monoclinic HfO2 (P21/c), Nb on Hf's site next to Si on Hf's site, charge 0, spin 1/2, about C1 symmetry, nucleus: Hf with 7 O at 2.05 to 2.25 Å, 3.42 Å from the atom with the most spin by r2SCAN on HSE06 geometries => Voronoi atomic spin population ρ 0.009 electrons